DFT results

We ran PBEsol on the (10-10) surface of Ta5Mo intermetallic [P-3m1, #164] (15.9 Å slab) and found that its density of states within about 0.2 eV of the Fermi level is 1.175 states/eV per atom.
We ran optPBE-vdW on the (010) surface of Y6RhZn5 intermetallic [Cmmm, #65] (7.4 Å slab) and found that its density of states within about 0.2 eV of the Fermi level is 0.921 states/eV per atom.